DFT results

1. V3CoBe3B2 (P-62m), (21-31) surface, no spin: r²SCAN specific surface energy 3.26 J m⁻²
2. orthorhombic ordered Rb0.5K0.5GaO2 (Pbca, orthorhombic): r2SCAN+rVV10 ρ 4.40 g/cm³, energy relative to the most stable decomposition products 8 meV atom⁻¹, cohesive energy (E_coh) 4.44 eV atom⁻¹